First-principles data

PET-OMAD-S (machine-learned potential) run on Sr2NbTiO6 (space group P4/mmm), -3% equibiaxial strain in (110) finished: energy relative to the unstrained cell = 25.16 meV/atom, mean in-plane stress, positive in tension = -11.29 GPa
MACE-MPA-0+D3(BJ) (machine-learned potential) run on La2ScAlO6 (space group I4/m), uniaxially strained by +1% along [100] finished: energy relative to the unstrained cell = 0.875 meV/atom, uniaxial stress, positive in tension = 2.323 GPa
PET-MAD-S 1.6 (machine-learned potential) run on Ti4PdPt3Sn4 (space group P-43m), [110], [001] shear strain component = +2.25% finished: energy relative to the unstrained cell = 1.954 meV/atom, shear stress = 1.407 GPa
DFT (PBE) run on MgPb2S2Se (space group Imm2), +1.5% equibiaxial strain in (100) finished: energy relative to the unstrained cell = 3.244 meV/atom, mean in-plane stress, positive in tension = 1.446 GPa